Formula	Space group	Functional	Result
Hf2Co3Ni	R-3m	DFT (r2SCAN)	size of the spin moment per hafnium atom with spin-orbit interaction included 0.24 μB; size of the spin moment per cobalt atom with spin-orbit interaction included 1.46 μB; total spin moment (SOC included) 3.19 μB per formula unit
BiGeMnO5	C2/c	r2SCAN+U	size of the spin moment per manganese atom with spin-orbit interaction included 3.32 μB
potassium cerium actinium selenide K2CeAcSe4	P2/m	r2SCAN+rVV10	size of the spin moment per cerium atom with spin-orbit interaction included 1.01 μB
CaCu5-type Fe5Th	-	DFT (r2SCAN)	size of the spin moment per thorium atom with spin-orbit interaction included 0.39 μB; size of the spin moment per iron atom with spin-orbit interaction included 2.65 μB; total spin moment (SOC included) 11.58 μB per formula unit
rubidium palladium neptunium selenide RbPdNp2Se4	Cmcm	r2SCAN+rVV10	size of the spin moment per palladium atom with spin-orbit interaction included 0.16 μB; size of the spin moment per neptunium atom with spin-orbit interaction included 3.37 μB; total spin moment (SOC included) 6.87 μB per formula unit
cesium thallium manganese bromide Cs4TlMn3Br12	Im-3m	r2SCAN+U+rVV10	size of the spin moment per thallium atom with spin-orbit interaction included 0.19 μB; size of the spin moment per manganese atom with spin-orbit interaction included 4.43 μB
francium potassium copper chloride Fr2KCu2Cl6	C2/m	r2SCAN+rVV10	size of the spin moment per copper atom with spin-orbit interaction included 0.34 μB; total spin moment (SOC included) 1.00 μB per formula unit
LaCuCmO4	I4mm	DFT (r2SCAN)	size of the spin moment per copper atom with spin-orbit interaction included 0.41 μB; size of the spin moment μ_S per curium atom with spin-orbit interaction included 6.10 μB
Rb2Pu3OsO12	P-1	r2SCAN+U	size of the spin moment per osmium atom with spin-orbit interaction included 0.32 μB
indium neptunium fluoride InNp2F8	C2/m	DFT (r2SCAN)	size of the spin moment per neptunium atom with spin-orbit interaction included 2.93 μB; total spin moment (SOC included) 6.74 μB per formula unit
intermetallic Pd5Pt7	C2/m	DFT (r2SCAN)	size of the spin moment per palladium atom with spin-orbit interaction included 0.00 μB; size of the spin moment per platinum atom with spin-orbit interaction included 0.00 μB; total spin moment (SOC included) 0.00 μB per formula unit
BaAuAmSe3	Cmcm	r2SCAN+rVV10	size of the spin moment per americium atom with spin-orbit interaction included 5.82 μB; total spin moment (SOC included) 5.85 μB per formula unit
NaLaFeWO6	P21	r2SCAN+U	size of the spin moment per iron atom with spin-orbit interaction included 3.42 μB
rubidium bismuth chromium iodide RbBiCrI6	C2	r2SCAN+U+rVV10	size of the spin moment per chromium atom with spin-orbit interaction included 3.73 μB
intermetallic Hf2VPt	P4/mmm	DFT (r2SCAN)	size of the spin moment per vanadium atom with spin-orbit interaction included 1.81 μB; total spin moment (SOC included) 1.93 μB per formula unit
thallium yttrium uranium sulfide Tl2YUS4	P2/m	r2SCAN+rVV10	size of the spin moment per uranium atom with spin-orbit interaction included 2.30 μB
thallium cerium actinium selenide Tl2CeAcSe4	P2/m	r2SCAN+rVV10	size of the spin moment per cerium atom with spin-orbit interaction included 1.01 μB; total spin moment (SOC included) 0.99 μB per formula unit
thallium mercury manganese chloride TlHgMnCl5	C2/c	r2SCAN+U+rVV10	size of the spin moment per manganese atom with spin-orbit interaction included 4.32 μB
intermetallic Co3Ni2Ir2	C2/m	DFT (r2SCAN)	size of the spin moment per cobalt atom with spin-orbit interaction included 2.06 μB; size of the spin moment per nickel atom with spin-orbit interaction included 0.80 μB; size of the spin moment per iridium atom with spin-orbit interaction included 0.82 μB; total spin moment (SOC included) 9.01 μB per formula unit
thallium protactinium neptunium oxide Tl4Pa3NpO12	Im-3m	DFT (r2SCAN)	size of the spin moment per neptunium atom with spin-orbit interaction included 1.70 μB
intermetallic Co2RhIr3	R-3m	DFT (r2SCAN)	size of the spin moment per rhodium atom with spin-orbit interaction included 0.31 μB; size of the spin moment per iridium atom with spin-orbit interaction included 0.26 μB
lithium plutonium molybdenum oxide Li2PuMo2O10	P-1	r2SCAN+U	size of the spin moment per plutonium atom with spin-orbit interaction included 1.53 μB; total spin moment (SOC included) 1.87 μB per formula unit
lithium scandium neptunium sulfide Li2Sc2NpS6	C2/m	DFT (r2SCAN)	size of the spin moment per neptunium atom with spin-orbit interaction included 2.74 μB
thallium uranium sulfide Tl2US3	P21/m	r2SCAN+rVV10	size of the spin moment per uranium atom with spin-orbit interaction included 1.71 μB
AuBr2Se6	P-1	r2SCAN+rVV10	size of the spin moment per gold atom with spin-orbit interaction included 0.28 μB
CPuRu2Si	Cmcm	DFT (r2SCAN)	size of the spin moment per plutonium atom with spin-orbit interaction included 4.24 μB
S3SbV	Pnma	r2SCAN+rVV10	size of the spin moment per vanadium atom with spin-orbit interaction included 1.69 μB; total spin moment (SOC included) 2.00 μB per formula unit
Cs2Li2PaSe4	C2/m	r2SCAN+rVV10	size of the spin moment per protactinium atom with spin-orbit interaction included 0.90 μB
sodium uranium hafnium telluride Na2UHf2Te6	C2/m	r2SCAN+rVV10	size of the spin moment per uranium atom with spin-orbit interaction included 2.44 μB; total spin moment (SOC included) 3.09 μB per formula unit
intermetallic MnAu6Ga	C2/m	DFT (r2SCAN)	size of the spin moment per manganese atom with spin-orbit interaction included 4.32 μB; total spin moment (SOC included) 4.49 μB per formula unit
thallium copper uranium selenide TlCuUSe4	P21/m	r2SCAN+rVV10	size of the spin moment per uranium atom with spin-orbit interaction included 1.46 μB
intermetallic PuNi4Cd	F-43m	DFT (r2SCAN)	size of the spin moment per plutonium atom with spin-orbit interaction included 4.14 μB; size of the spin moment per nickel atom with spin-orbit interaction included 0.12 μB; total spin moment (SOC included) 0.00 μB per formula unit